DFT results

Cd4HgSeTe4 (I-4)
functional: MACE-MPA-0 (machine-learned potential)
energy of formation: -0.46 eV/atom

GeSiO4 (Cc)
functional: GGA-PBEsol
energy of formation: -2.23 eV/atom

MgAgCuIn (F-43m)
functional: RPA@r2SCAN
energy of formation: -0.11 eV/atom

AgGa$_2$BiSe$_2$ (I$\bar{4}$m2, #119)
functional: r²SCAN
energy of formation: -0.28 eV/atom

Hf$_4$AuGaN$_2$ (P$\bar{6}$m2, #187)
functional: r²SCAN
energy of formation: -1.20 eV/atom

LuHgOS (Cmme, #67)
functional: WC
remark: doubtful: it includes the strain energy of another functional's geometry
energy of formation: -1.84 eV/atom

MgCuAl (P-62m)
functional: PET-OMat-S (machine-learned potential)
energy of formation: -0.15 eV/atom

LiYS2 (I41/amd)
functional: r²SCAN
energy of formation: -2.14 eV/atom